Simulation summary

Q: What does MACE-MPA-0 (machine-learned potential) give for tetragonal NbRuN (P4/nmm, No. 129)?
A: The ΔEf is -0.6 eV per atom.

Task: estimate the r2SCAN+rVV10 result for trigonal Sb2AuTe4 (P3m1, No. 156).
Answer: ΔEf 0.1 eV per atom

Q: What does r2SCAN give for rhombohedral KNaBeGeF6 (R3, No. 146)?
A: The ΔEf is -2.9 eV per atom.

Task: estimate the SevenNet-0+D3(BJ) (machine-learned potential) result for trigonal NaZnCoH6 (P312, No. 149).
Answer: ΔEf -0.1 eV per atom